DFT (r2SCAN) gives interstitial Cu near the a-HfO2/a-InGaZn4O7 interface (1.7 Å into the amorphous InGaZn4O7 from interface 2, bonded to 4 O at charge +3, bonded to 3 O + 2 Zn at charge +1) (remark: one site in one model; the glass itself may hold the carrier; includes a wider rearrangement of the stack; the defect moves or rebonds away from this site; its depth differs with its charge) a Fermi level above the amorphous InGaZn4O7 VBM at which charge states +3 and +2 have equal formation energy of 0.27 eV.

HISS predicts that interstitial In near the interface of amorphous Al2O3 on amorphous InGaZn4O7 (4.6 Å into the amorphous Al2O3 from interface 1, bonded to 5 O at charge +3, bonded to 1 Al + 3 O at charge +1) (remark: one site in one model; one charge is only metastable; includes a wider rearrangement of the stack; not converged with the cell's size; the same calculation in HSE06 missed its lab check) has a Fermi level above the amorphous InGaZn4O7 VBM at which charge states +3 and +2 have equal formation energy of 4.35 eV and a Fermi level above the amorphous InGaZn4O7 VBM at which charge states +3 and +1 have equal formation energy of 3.54 eV.